DFT results

[BEEF-vdW] ordered Cs1.5Rb0.5IrClBr5 (space group Pmm2), at 2 GPa: net spin moment = 0.1 μB/atom